DFT (PBEsol) run on 4H-SiC (P63mc), interstitial Ta, in the lowest form on its migration path (remark: a rival form or path lies close; not checked against measurements) finished: relaxation volume (charge 0) = 18.3 Å³
DD-r2SCAN run on baddeleyite-type HfO₂, Co-on-Hf substitution, most stable geometry for each charge state (remark: not checked against measurements) finished: relaxation volume (charge -1, Fermi level at the valence band top) = -1.4 Å³, relaxation volume (charge -1, Fermi level at the conduction band bottom) = -2.6 Å³
DD-r2SCAN run on diamond cubic Si (Fd-3m), As on Si's site next to interstitial C, in its lowest form at each charge finished: relaxation volume (charge 0) = 8.8 Å³, slope of the formation energy with tensile biaxial strain in the (001) plane (charge 0, minimum over orientations) = -157 meV/%, slope of the formation energy with tensile biaxial strain in the (001) plane (charge 0, maximum over orientations) = 108 meV/%, slope of the formation energy with tensile strain under uniaxial stress along [110] (charge 0, minimum over orientations) = -91 meV/%, slope of the formation energy with tensile strain under uniaxial stress along [110] (charge 0, maximum over orientations) = 91 meV/%